the gas-phase dissociative ionization e⁻ + WCp(CO) → W(CO) + Cp⁺ + 2 e⁻ was studied in CCSD(T)//ωB97X-D3(BJ) (remark: not checked against measurements; a ground state's spin is unsure), where its minimum energy thermochemically required for the reaction at 0 K equals 13.02 eV.

An H atom (of a hydroxyl; nearest O at 1.003 and 1.68 Å; its O has In at 2.12 Å (which has 6 O), In at 2.24 Å (4 O), In at 2.50 Å (6 O)) at interstitial H (charge -1; as a hydroxyl; nearest metals Zn at 2.4 Å, In at 2.6 Å, In at 2.9 Å, In at 3.0 Å and In at 3.0 Å) in amorphous ternary oxide containing indium and zinc in a mole ratio of 5 to 1 was studied in DFT (r2SCAN) (remark: such values missed their lab check, which had only other elements; a learned potential made the glass; the structure isn't a minimum in HSE06; it may ionize in a larger cell; metals trap two of the electrons, and in HSE06 such forms are almost never as stable as charge +1; includes a lasting rearrangement of the glass), where its quadrupolar coupling C_Q(²H) equals 0.186 MHz and its quadrupolar asymmetry equals 0.05.